Task: estimate the r²SCAN result for Mg at the Σ17 (410)[001] symmetric tilt grain boundary in fcc Cu (solute coverage 1.26 atoms/nm²) (remark: this method missed its lab check).
Answer: impurity segregation energy at its preferred segregation site, relative to its preferred site in bulk copper (negative if bound) -0.99 eV